Simulation summary

| Formula | Symmetry | System | Theory | Remark | Result |
|---|---|---|---|---|---|
| AlCl3* → AlCl2* + Cl* on Mo(110) | - | - | rev-vdW-DF2 | this method missed its lab check; it probably has a faster way to split; no saddle, as the path falls straight to the products; further bonds break past the saddle | E_a along the proposed path (from the adsorbed reactant) 0.07 eV; apparent activation energy along the proposed path, relative to the reactant in the gas phase -2.38 eV |
| zincblende gallium arsenide | - | tin-oxygen pair (Sn_{Ga}–O_{As}), charge +1, spin 1/2, about C3v symmetry, nucleus: Ga with 4 As at 2.45 to 2.46 Å, 8.11 Å from the atom with the most spin, mean of 3 alike | HSE06 | this charge is never the stable one; the isotropic part lacks core polarization | ⁶⁹Ga A-tensor eigenvalue of least magnitude 9.02 MHz; intermediate-magnitude principal value of the ⁶⁹Ga hyperfine tensor 9.35 MHz; largest-magnitude principal value of the ⁶⁹Ga hyperfine tensor 13.7 MHz |
| alpha-quartz silica | - | fluorine-carbon pair (F_{O}–C_{O}), total magnetic moment 0 μB for q = +1 and 1 μB for q = 0 | r²SCAN | such values missed their lab check | reorganisation energy λ for q = +1, starting at the q = 0 equilibrium geometry 0.90 eV; Huang–Rhys S of the final charge state +1 after a vertical transition at the geometry of charge state 0 21; effective vibrational energy ħΩ of the charge +1 state along the +1/0 configuration coordinate 30 meV; reorganisation energy λ for q = 0, starting at the q = +1 equilibrium geometry 1.13 eV; Huang–Rhys S of the final charge state 0 after a vertical transition at the geometry of charge state +1 25; effective vibrational energy ħΩ of the charge 0 state along the +1/0 configuration coordinate 36 meV |
| layered hexagonal (held flat) ZnO with Be on 25% of the cation sites | - | clamped to the wurtzite phase's (0001) plane at 0% biaxial strain, one quasi-random Zn36Be12O48 cell | r²SCAN+rVV10 | - | effective coordination number (ECN) of Zn 3.4; mean bond length of zinc atoms 1.901 Å; effective coordination number (ECN) of Be 3.0; mean bond length of beryllium atoms 1.558 Å; effective coordination number (ECN) of O 2.6; mean bond length of oxygen atoms 1.735 Å |
| P-4m2 Si3Ge with 7.5×10²⁰ Tl atoms/cm³ occupying 6.25% of the Ge positions | - | long-range-ordered alloy, regularly spaced neutral dopants, constrained to the pristine r2SCAN cell, no SO coupling | HSE06 on r²SCAN geometries | not checked against measurements | energy of the VBM above the Fermi level for the undoped host at the same hole concentration, assuming rigid bands 0.277 eV; DOS at the Fermi level in the rigid-band approximation (undoped host, same hole density) 4.4e+21 per eV per cm³ |
| tetragonal (P42/nmc) Hf0.5Zr0.5O2 with Al on 6.25% of the cation sites and H on 3.12% of the anion sites | - | stress-free, one quasi-random Hf15Zr15Al2O62H2 cell | GGA-PBEsol | the same calculation in r2SCAN+rVV10 missed its lab check; the tetragonal cell is distorted, and is tetragonal only on average; the cell is held, and may deform if free; linear only in small fields; functionals disagree widely | tr(ε^S)/3 (static, relative) 27.8; lowest principal static dielectric constant at constant strain 19.3; intermediate principal value of the clamped static dielectric tensor 25.9; maximum principal static dielectric constant, strain-clamped 38.3 |
| aqueous-phase Si–H scission by OH⁻ in the Si(SiH3)2(OH)-H cluster model of Si | - | 3 extra explicit H2O, [etchant] = 1 M, associative pathway | ωB97M-V/SMD//B3LYP-D4 | this method missed its lab check; rough, as its top isn't a saddle | in vacuo electronic energy contribution to the free energy of activation at 25 °C 66.7 kJ mol⁻¹; implicit solvation term in ΔG‡ (25 °C) -12.9 kJ mol⁻¹; zero-point correction to the Gibbs free energy barrier at 25 °C -11.0 kJ mol⁻¹; thermal enthalpy contribution to ΔG‡ at 25 °C -4.7 kJ mol⁻¹; activation entropy term −TΔS‡ at 25 °C 12.0 kJ mol⁻¹ |
| layered hexagonal (held flat) Zn0.67Mg0.33O with Li on 8.33% of the cation sites and compensating vacancies on 4.17% of the O sites | - | stress-free, one quasi-random Zn28Mg16Li4O46 cell | r²SCAN+rVV10 | - | effective coordination number (ECN) of Zn 4.6; mean bond length of zinc atoms 2.031 Å; effective coordination number (ECN) of Mg 4.6; mean bond length of magnesium atoms 2.017 Å; effective coordination number (ECN) of Li 3.3; mean bond length of lithium atoms 1.947 Å |
| gaseous c-C5F10 | - | name: decafluorocyclopentane | binary-encounter-Bethe (BEB) theory on G0W0 levels//ωB97X-D3(BJ) | not checked against measurements | electron energy at the peak of the ionisation cross section 118 eV |
| a-In–Ga–Zn–O with cation ratio In:Ga:Zn = 5:1:6 | - | O atom (neighbours Zn at 1.96 Å (which has 4 O), Zn at 1.96 Å (4 O), Zn at 1.98 Å (3 O), In at 2.16 Å (6 O); 3.08 Å from the defect) at an O vacancy with one H 4.0 Å away (charge 0; as H on metal; the missing O was bonded to 4 Zn; the metals nearest to the vacant site are Zn at 1.7 Å, Zn at 1.9 Å, Zn at 2.0 Å, In at 2.5 Å and Zn at 3.2 Å) | LAK on r²SCAN geometries | a learned potential made the glass; it may ionize in a larger cell; this form is never the stable one in HSE06 | l = 0 component of the spin population in the atom's PAW augmentation sphere 0.004 electrons; p-electron spin moment of the atom within its PAW sphere 0.039 electrons |
| reaction of HF2⁻ with SiF3-SiH2CH3 in water breaking the Si-Si bond (cluster model of carbon-doped Si) | - | 3 extra explicit H2O, [etchant] = 1 M, associative pathway | DLPNO-CCSD(T)/CBS//B3LYP-D4 plus ωB97M-V/SMD solvation | this method missed its lab check | ΔG‡ at 25 °C (maximum rise in G from the reactants or any prior minimum) 94.1 kJ mol⁻¹; decadic logarithm of the Eyring–Polanyi rate per bond in s⁻¹ at 25 °C with etchant at 1 mol dm⁻³ -3.7 |
| amorphous InGaZnO4 of low density (4.75 g/cm³) | - | O atom (bonded to 2 In and 1 Zn; 2.68 Å from the defect) at an O vacancy (charge 0; the missing O was bonded to 2 In and 1 Ga; nearest metals In at 1.5 Å, Ga at 1.7 Å, Zn at 2.5 Å, In at 2.7 Å and Ga at 3.0 Å) | LAK on r²SCAN geometries | such values missed their lab check; a learned potential made the glass; includes a lasting rearrangement of the glass | ¹⁷O quadrupolar coupling constant C_Q 4.34 MHz |
| fluorinated monoclinic HfO2(001), 7.6 nm⁻² bridging F, then 0.9 nm⁻² O swapped for 2 F each | - | recoil ejection of HfF from the surface, outward-normal kick to the whole HfF group incl. shared ligands, 5 Hf-O, 1 Hf-F and 1 F-Hf bonds to the surface, Hf 2.23 Å below the highest atom, 1.06 nm² cell, 0 K, one trajectory, 27.05 eV recoil, departing fragment = kicked atoms plus ligands that stayed on them, minus any that broke away | r²SCAN molecular dynamics | - | out-of-plane kinetic energy of the departing fragment at 217.55 fs 3.52 eV; out-of-plane kinetic energy of the departing fragment at 243.5 fs 3.83 eV; out-of-plane kinetic energy of the departing fragment at 268.82 fs 4.09 eV |
| gaseous SnCl4(PH3) | - | name: tetrachloro(phosphine)tin | binary-encounter-Bethe (BEB) theory on G0W0 levels//ωB97X-D3(BJ) | not checked against measurements | electron energy at the peak of the ionisation cross section 65 eV |
| monolayer h-BN | - | reaction H2O → OH* + H* (dissociative adsorption), 1.35 nm² cell | HSE06-D3(BJ)//r²SCAN+rVV10 | r2SCAN+rVV10 missed its lab check on barriers | activation energy from the adsorbed state 1.59 eV; E_TS relative to the separated reactants 1.46 eV; ΔE‡_rev 0.31 eV; overall reaction barrier, taken as the largest uphill energy difference from any earlier to any later state 1.59 eV |
| argutite (germania) | - | gallium on the germanium site (Ga_{Ge}), total magnetic moment 1 μB for q = 0 and 0 μB for q = -1 | HSE06 | from an extrapolated curve; such values missed their lab check | reorganisation energy λ for q = 0, starting at the q = -1 equilibrium geometry 0.90 eV; Huang–Rhys S of the final charge state 0 after a vertical transition at the geometry of charge state -1 19 |
| amorphous Ga-Zn mixed oxide with a molar Ga-to-Zn ratio of 5:1 | - | O atom (bonded to 3 Ga; 2.81 Å from the defect) at an O vacancy holding one H (charge +1; as H on metal; the missing O was bonded to 3 Ga; nearest metals Ga at 1.6 Å, Ga at 1.9 Å, Ga at 2.3 Å, Ga at 3.2 Å and Ga at 3.6 Å) | LAK on r²SCAN geometries | such values missed their lab check; a learned potential made the glass; includes a lasting rearrangement of the glass | ¹⁷O quadrupolar coupling constant C_Q 5.36 MHz |
| V_Si near the Si2N2O/Si(001) interface | - | 3.5 Å from interface 2 into the Si, bonded to 4 Si atoms | HSE06 | one site in one model; one charge is only metastable; includes a wider rearrangement of the stack; its rebonding leaves an atom further out short of a bond; this method missed its lab check | optical (vertical) transition level ε_opt(+2→+1) above the valence band edge of Si -0.01 eV; E_relax after vertical transition (+2 → +1) 0.31 eV; configuration-coordinate difference ΔQ between the +2 and +1 charge states 2.5 amu^½ Å |
| a-In–Ga–Zn–O with cation ratio In:Ga:Zn = 2:1:3 | - | In atom (bonded to 5 O; 2.60 Å from the defect) at two interstitial H from a split H2 (charge 0; as one H on metal and a hydroxyl; the metals nearest to either H are Zn at 1.7 Å, Zn at 1.8 Å, Zn at 2.2 Å, In at 2.6 Å and In at 2.8 Å) | HSE06 on r²SCAN geometries | such values missed their lab check, which had only other elements; a learned potential made the glass | indium-115 quadrupolar coupling C_Q -222 MHz |
| Si (silicon) | Fd-3m, cubic | substitutional Ta on the Si site at a perfect 60° dislocation, Burgers vector 1/2⟨110⟩, line along ⟨110⟩, glide plane (111), core structure: glide set, with a 5/7 ring and its core atoms paired along the line, one defect per 15.4 Å of line | r²SCAN | - | shortest interatomic distance from Ta in the bulk crystal (charge state 0) 2.50 Å; net charge on the tantalum atom from Löwdin population analysis, for the bulk defect with total charge 0 0.65 e; Hirshfeld μ(Ta), bulk site, charge state 0 0.65 μB; relaxation volume Ω_rel in the bulk for charge state 0 9.9 Å³ |
| gas-phase dissociative ionization e⁻ + MgCp2(OH2) → MgCp(OH2) + Cp⁺ + 2 e⁻ | - | - | PBE0-D3(BJ)//ωB97X-D3(BJ) | not checked against measurements | reaction threshold energy from thermochemistry at 0 K 11.48 eV |
| w-aluminum nitride | - | zinc-titanium pair (Zn_{Al}–Ti_{Al}), charge +1, spin 1/2, about Cs symmetry, nucleus: N with 4 Al at 1.89 to 1.90 Å, 2.93 Å from the atom with the most spin | PBEsol on HSE06 geometries | - | a_iso(¹⁴N) 1.76 MHz; ¹⁴N dipolar HFCC A_dip (A∥ = A_iso + 2A_dip) 2.76 MHz; e²Qq/h (¹⁴N) 0.34 MHz; Voronoi spin population of the atom 0.053 electrons |
| InP (indium phosphide) | F-43m, cubic | Mn on In's site at the P core of the perfect 60° dislocation, Burgers vector 1/2⟨110⟩, line along ⟨110⟩, glide plane (111), core structure: glide set, with a 5/7 ring and a single period, one defect per 16.7 Å of line | HSE06 on r²SCAN geometries | the same calculation in r2SCAN missed its lab check in Si; the core shifts or is rebuilt, so it depends on the defects' spacing; includes the potential of a charged line, which depends on the cell | segregation energy to the dislocation with E_F at VBM + 0.81 eV, sign chosen so that positive means attraction 0.41 eV; segregation energy to the dislocation with E_F at VBM + 1.2 eV, sign chosen so that positive means attraction 0.13 eV |
| reaction Si3H8* + F* → SiH3SiH2SiH2* + HF* on Si-terminated tetragonal MoSi2(112) precovered with 14.5 F per nm² | - | cell cross-section 1.24 nm^2 | harmonic transition-state theory on RPBE//rev-vdW-DF2 | the surface itself rearranges; the layer rearranges into a lower form than its reference; the layer has a lower arrangement that the search missed; the barrier may be far too high, as the path may not begin at the reactant's lowest pose; the layer rearranges into a higher form than its reference, and a lower one may exist; may include a further rebuilding of the surface | log10 of the site-normalized forward rate constant in s⁻¹ at unit coverages, 200 °C -24.7; log10 of the site-normalized forward rate constant in s⁻¹ at unit coverages, 300 °C -18.3; log10 of the site-normalized forward rate constant in s⁻¹ at unit coverages, 400 °C -13.8 |
| F on O's site in amorphous In-Zn oxide (In:Zn = 1:3) | - | at an O site originally bonded to Zn at 1.97 Å, Zn at 1.99 Å, Zn at 2.06 Å, In at 2.22 Å | HSE06 | a learned potential made the glass; not checked against measurements; one site in one model | Fermi level, counted upwards from the conduction band minimum, at which the ion takes two electrons and parts into a neutral O vacancy and a distant ion (charge +1) 0.99 eV |
| formation of SiF3 and GeH3F from SiF4 and GeH3 via gas-phase abstraction | - | - | ωB97X-D3(BJ) | - | molar reaction entropy Δ_rS at T = 298 K and p = 1 bar 21.5 J/(mol K); zero-point vibrational energy contribution to the heat of reaction 3.1 kJ mol⁻¹ |
| 180° polarization domain wall on (11-20) in wurtzite-structure Al0.750Lu0.250N | - | a-plane (armchair) inversion domain boundary, one random occupation of 240 lattice sites | PBEsol on r²SCAN+rVV10 geometries | not checked against measurements | domain wall energy density 248 mJ/m²; average activation energy per unit wall area for moving a flat domain wall by one step 179 mJ/m² |
| aqueous oxidation of the Ge-H bond of GeH3-H by peracetic acid with HF | - | 1 mol dm⁻³ preassociated etchant, 3 further water molecules treated explicitly, oxidation in one elementary step | B3LYP-D4/C-PCM | this method missed its lab check; B3LYP-D4 and ωB97M-V disagree, so the saddle may be misplaced; ωB97M-V's barriers for Ge and SiGe are far above those from measured etch rates | ΔG(lower → upper point) at T = 25 °C using the barrier-determining pair from ωB97M-V 96.2 kJ mol⁻¹ |
| cristobalite-like germanium diselenide | I-42d, tetragonal | fluorine on the selenium site (F_{Se}), Δμ_i = 0 for all elements, relative to the elemental phases | HSE06 | not checked against measurements | charge-state -3 formation energy (E_F at the VB maximum) 4.31 eV |
| bare (111)-oriented aluminum surface | - | ordered monolayer of the thiol C10H5F17S (R-SH → RS* + ½ H2, R = 1H,1H,2H,2H-perfluorodecyl), Γ = 2.42 molecules nm⁻², 1/cell | r²SCAN+rVV10 on rev-vdW-DF2 geometries | not checked against measurements | bare-surface work function Φ_0 4.16 eV |
| Ge(100)-(2×1), with one I on each dimer atom | - | etch step (*Ge)2(*GeI)GeI + HF(g) → (*Ge)2(*GeI)GeF + HI(g) (HF replacing I), 1.28 nm² cell | r²SCAN+rVV10 | - | r(Ge–F) for the newly formed bond, product 1.74 Å |
| reaction RuCp2(g) + 8/3 HCHO(g) → Ru(s) + 5 C2H2(g) + 8/3 CO(g) + 8/3 H2(g) | - | - | ωB97M-V with measured sublimation enthalpies | this method missed its lab check | ΔH_rxn(298 K) 9.70 eV |